Within r2SCAN, an extra Rh atom in silicon-rich hydrogenated amorphous silicon nitride (SiN:H) with 13% H (charge 0, mean over cells) (remark: not checked against measurements; the glass is a bond-switching model) is found to have a ΔE‡ for 10 Å migration from the lowest-energy site of 2.72 eV.
Within r2SCAN with semicore states, an In atom (bonded to 5 O at 2.10 to 2.32 Å) in amorphous InGaZnO_x (In/Ga/Zn molar ratio 10/1/1) (defect-free, quenched sample 5) (remark: such values missed their lab check, which had only other elements; a learned potential made the glass) is found to have a quadrupole coupling constant C_Q of ¹¹⁵In of 68 MHz.
Within rev-vdW-DF2, AlH$_2$ adsorbed on Al/Cu-terminated η2-CuAl (001) (b < c < a axis convention) is found to have a shortest bond between an Al atom of the adsorbate and an Al atom of the surface of 2.57 Å, a nearest-neighbour Al_ads–Cu_surf distance of 2.70 Å, a nearest-neighbour H_ads–Al_surf distance of 1.76 Å and a maximum Al–H bond distance in the adsorbate of 1.74 Å.
An In atom (bonded to 5 O; to 6 O without the defect; 2.43 Å from the defect) at an O vacancy holding two H (charge 0; as two H on metals; the missing O was bonded to 3 In and 1 Ga; nearest metals Ga at 1.9 Å, In at 2.3 Å, In at 2.4 Å, In at 2.8 Å and Zn at 3.3 Å) in reduced-density amorphous InGaZnO$_4$ (ρ = 5.53 g cm⁻³) was studied in HSE06 on r2SCAN geometries (remark: such values missed their lab check, which had only other elements; a learned potential made the glass; includes a lasting rearrangement of the glass), where its quadrupole coupling constant C_Q of ¹¹⁵In equals -278 MHz.
Within HSE06, the Zr–Zr complex ($\mathrm{Zr_{Si}}$–$\mathrm{Zr_{Si}}$) in α-quartz silica (charge -1, spin 1/2, about C1 symmetry, nucleus: Zr with 4 O at 1.97 to 1.99 Å, part of the defect and with the most spin) (remark: hardly checked against measurements for such a metal; a lower, rearranged state exists; much of the isotropic part may be the PAW potential's error; the isotropic part is numerically unsure by about 3 MHz; the orbital term is left out, and may be large; the isotropic part lacks core polarization) is found to have a zirconium-91 principal hyperfine coupling (smallest in magnitude) of -165 MHz, an A(⁹¹Zr) principal value (middle in magnitude) of -177 MHz and a largest-magnitude principal value of the ⁹¹Zr hyperfine tensor of -210 MHz.
An O atom (bonded to 1 In, 1 Ga and 1 Zn; 3.93 Å from the defect) at interstitial H (charge +1; as a hydroxyl; nearest metals Zn at 2.3 Å, Ga at 2.6 Å, Ga at 2.7 Å, In at 2.9 Å and Zn at 2.9 Å) in amorphous InGaZnO_x (In/Ga/Zn molar ratio 1/1/4) was studied in LAK on r2SCAN geometries (remark: such values missed their lab check; a learned potential made the glass), where its ¹⁷O QCC (C_Q) equals 4.60 MHz.
A Si atom (bonded to 4 Si at 2.37 to 2.54 Å; 1.4 Å from the defect's centre; 0.3 Å into the Si from the interface) at an O vacancy (charge 0; 0.9 Å into the amorphous SiO2 from the interface) in a stack of SiO$_2$ film on the Si(110) substrate was studied in HSE06 ΔSCF (remark: atoms' shifts narrowly missed their lab check; one small model of the interface; the frozen core made Si's shifts 12% too large in test molecules), where its Si 2p binding energy shift with respect to the same atom without the defect equals -0.60 eV.
Within RPBE//rev-vdW-DF2, the elementary step Al(CH$_3$)F$_2$* + * → Al(CH$_3$)F* + F* on NiAl(100) with Al termination is found to have an activation energy from the adsorbed reactant of 0.32 eV and an E$_{TS}$ relative to the gas-phase reactant of -1.51 eV.
Randomly placed Co atoms on Cu sites in Cu (Fm-3m) (12.0 per 100 lattice sites, begun with parallel moments) was studied in r2SCAN on PBEsol geometries (remark: from only two cells; this functional tends to overestimate metals' moments), where its magnetic moment magnitude averaged over atoms equals 0.22 Bohr magnetons and its largest local magnetic moment magnitude equals 1.85 Bohr magnetons.
Within rev-vdW-DF2, the band of the twist of SiH2 bonded to two Ge (one mode per cell) at the reacting site before the step SiH2* → SiH* + H* (bridging neighbouring atoms of two dimers in one row (Ge and Ge)) on Si(001)-2×1 surface with an Ge top layer, clean apart from the reacting site (2.4 nm² cell) (remark: not checked against measurements) is found to have an integrated IR absorption intensity per cell, polarised along the surface normal of 0.0 km/mol.
Within r2SCAN ΔSCF on HSE06 geometries, an O atom (bonded to 1 H at 0.97 Å and 2 Hf at 2.03 to 2.18 Å; bonded to the added H; 0.1 Å into the monoclinic HfO2 from the interface) at an O vacancy with added 2 H (charge +4; 0.5 Å into the amorphous SiO2 from the interface) in a stack of monoclinic-phase (001) HfO$_2$ on top of a-SiO$_2$ (remark: atoms' shifts narrowly missed their lab check; one small model of the interface; atoms move off their sites; the passivant doesn't stay bonded at the defect) is found to have an O 1s core-level shift relative to the mean binding energy inside the defect-free monoclinic HfO$_2$ of 2.94 eV.
The ligand transfer F* + Al(CH3)2(OCH3) → OCH3* + AlF(CH3)2, which hands OCH3 to a top Zn atom (originally bonded to 4 F and 1 O) on fluorinated wurtzite ZnO (10$\bar{1}$0) surface with an F coverage of 11.9 nm⁻² (1.34 nm² cell) was studied in r2SCAN+rVV10 (remark: other bonds change too; the surface is metastable, as it has a lower form), where its r(O–Zn) for the newly formed bond, product equals 1.94 Å.
A surface Ga atom (bonded to 3 N, and to O of the adsorbate; level with the adsorbate-free surface's top heavy atom) beside intact adsorbed acetylacetone (enol) on clean GaN(10$\bar{1}$0) slab (coverage 1.01 per nm²) was studied in HSE06 ΔSCF on r2SCAN+rVV10 geometries (remark: its lab check passed, but had no case like this; its calibration, in a metal, may not carry over; at best metastable, as a reacted form is lower), where its Ga 2p3/2 BE (vs. E$_{vac}$ of the adsorbate-free surface, one-point calibration to experiment) equals 1121.84 eV.
An In atom (bonded to 5 O at 2.05 to 2.23 Å) in amorphous indium-gallium oxide (2:1 In:Ga) (defect-free, quenched sample 6) was studied in LAK on r2SCAN geometries (remark: such values missed their lab check, which had only other elements; a learned potential made the glass; the sign means little, as η is near 1), where its quadrupole coupling constant C_Q of ¹¹⁵In equals -262 MHz.
Within r2SCAN+rVV10, the ligand transfer F* + PCl3 → Cl* + PFCl2, which hands Cl to a top Hf atom (originally bonded to 5 F and 3 O) on fluorinated m-HfO$_2$($\bar{1}$11) with 18.3 F/nm² (1.31 nm² cell) (remark: the starting site has a lower form; the surface is metastable, as it has a lower form) is found to have a ZPVE correction to the activation barrier from the adsorbed state of -0.02 eV, a zero-point vibrational energy correction to the TS energy, with separated reactants as the zero of energy of 0.01 eV and a zero-point energy correction to the pre-reaction adsorption energy of 0.03 eV.
gas-phase protolytic ligand exchange between AlF$_3$ and CH$_3$C(O)OH forming Al(CH$_3$C(O)O)F$_2$ and HF was studied in transition-state theory with Eckart tunneling on CCSD(T)//ωB97X-D3(BJ) (remark: the same calculation in ωB97M-V missed its lab check on rates; in ωB97M-V at 300 °C it's limited by collisions, so only an upper bound; overstated, as the saddle lies below the reactants; the pair may be trapped as a complex), where its log₁₀[k$_∞$(100 °C)/(cm³ molec⁻¹ s⁻¹)] equals -9.4, its log₁₀[k$_∞$(200 °C)/(cm³ molec⁻¹ s⁻¹)] equals -9.5, its log₁₀[k$_∞$(300 °C)/(cm³ molec⁻¹ s⁻¹)] equals -9.8 and its log₁₀[k$_∞$(400 °C)/(cm³ molec⁻¹ s⁻¹)] equals -10.3.